Simulation summary

SrCa4MgO6 (C2/m, No. 12); rigid-ion Morse (force field); bulk modulus B: 113 GPa
Cu8TiPt2 (Cm, No. 8); PET-OMat-S (machine-learned potential); bulk modulus B: 158 GPa
Pd7Pb8 (P2/m, No. 10); PET-MAD-S 1.6 (machine-learned potential); bulk modulus B: 76 GPa
CsKLi2Cd2O4 (Cm, No. 8); r²SCAN; bulk modulus B: 51 GPa
TaW2Mo (P4mm, No. 99); PET-OMat-S (machine-learned potential); bulk modulus B: 259 GPa
CaAgCu4 (I-4m2, No. 119); GGA-PBEsol; bulk modulus B: 105 GPa
LaPtSiGe (Amm2); r²SCAN; bulk modulus B: 115 GPa
IrInO4 (P2/c, No. 13); GGA-PBEsol; bulk modulus B: 175 GPa
LaCoNiP2 (I-4m2, No. 119); PET-OMat-S (machine-learned potential); bulk modulus B: 109 GPa
Y4NiRu3Ga (Cm, No. 8); MACE-MPA-0 (machine-learned potential); bulk modulus B: 96 GPa
Mg8LaSb6 (R-3, No. 148); GGA-PBEsol; bulk modulus B: 45 GPa
MgTa2S4 (Pnnm, No. 58); r²SCAN; bulk modulus B: 100 GPa
Y2Co3RhB4C2 (C222, No. 21); SevenNet-0 (machine-learned potential); bulk modulus B: 198 GPa
Mg2HgZnS4 (I-42m); GGA-PBEsol; bulk modulus B: 63 GPa
Ru6RhAl7 (P4/mmm, No. 123); r²SCAN; bulk modulus B: 220 GPa
ZrTiAg8 (C2/m); SevenNet-l3i5 (machine-learned potential); bulk modulus B: 98 GPa